Simulation summary

crystal; symmetry; method; remark; net magnetization [μ_B/atom]
Sr4MgRe2O12; No. 166; r2SCAN meta-GGA; -; 0.00
LiCaRu4As4; No. 99; r2SCAN meta-GGA; -; 0.00
Nd2NiAs2; No. 115; GGA-PBE; 4f moments left out; 0.00
PbHfS3; No. 62; r2SCAN meta-GGA; -; 0.00